At the r2SCAN meta-GGA level, an O atom (neighbours Ga at 1.87 Å (which has 5 O), In at 1.99 Å (5 O), In at 2.17 Å (6 O); 2.56 Å from the defect) at an O vacancy (charge +2; the missing O was bonded to 2 In and 2 Ga; nearest metals In at 2.2 Å, Ga at 2.3 Å, Ga at 2.4 Å, In at 2.7 Å and Ga at 3.3 Å) in InGaZnO₄ in the amorphous phase (remark: not checked against measurements; a learned potential made the glass; without the cell's charged background, about 0.2 eV higher per unit of positive charge; with the core hole its sign may differ) shows an initial-state O 1s core-level binding energy shift relative to the O average in the defect-free film of -0.28 eV and an initial-state contribution to the O 1s binding energy shift, referenced to the same atom with no defect present of 0.51 eV.

At the r2SCAN meta-GGA level, an O atom (bonded to 4 Zn; 3.11 Å from the defect) at an O vacancy holding one H (charge -1; as H on metal; the missing O was bonded to 1 Ga and 2 Zn; nearest metals Ga at 1.8 Å, Zn at 1.9 Å, Zn at 2.5 Å, Ga at 2.9 Å and Zn at 3.4 Å) in amorphous phase of In-Ga-Zn-O with 1:3:6 cation stoichiometry (remark: not checked against measurements; a learned potential made the glass; it may ionize in a larger cell; metals trap two of the electrons, and in HSE06 such forms are almost never as stable as charge +1; without the cell's charged background, about 0.2 eV higher per unit of positive charge; with the core hole its sign may differ) shows an initial-state O 1s core-level binding energy shift relative to the O average in the defect-free film of 0.09 eV and an initial-state contribution to the O 1s binding energy shift, referenced to the same atom with no defect present of 0.17 eV.

According to r2SCAN meta-GGA, an O atom (bonded to 3 Ga; 2.92 Å from the defect) at an O vacancy (charge +2; the missing O was bonded to 3 Ga; nearest metals Ga at 1.4 Å, Ga at 2.0 Å, Ga at 2.3 Å, Ga at 2.7 Å and Ga at 3.3 Å) in Ga₂O₃ in the amorphous phase (remark: not checked against measurements; a learned potential made the glass; without the cell's charged background, about 0.2 eV higher per unit of positive charge; with the core hole its sign may differ) has an initial-state O 1s core-level binding energy shift relative to the O average in the defect-free film of 0.32 eV and an initial-state contribution to the O 1s binding energy shift, referenced to the same atom with no defect present of -0.15 eV.

At the r2SCAN meta-GGA level, an O atom (bonded to 1 In, 1 Ga and 1 Zn; to 2 In, 1 Ga and 1 Zn without the defect; 2.51 Å from the defect) at an O vacancy (charge +2; the missing O was bonded to 1 Ga and 3 Zn; nearest metals Zn at 2.2 Å, Ga at 2.2 Å, Zn at 2.2 Å, Zn at 2.6 Å and Ga at 3.2 Å) in amorphous phase of In-Ga-Zn-O with 2:1:3 cation stoichiometry (remark: not checked against measurements; a learned potential made the glass; includes a lasting rearrangement of the glass; without the cell's charged background, about 0.2 eV higher per unit of positive charge; with the core hole its sign may differ) shows an initial-state O 1s core-level binding energy shift relative to the O average in the defect-free film of 0.59 eV and an initial-state contribution to the O 1s binding energy shift, referenced to the same atom with no defect present of 0.24 eV.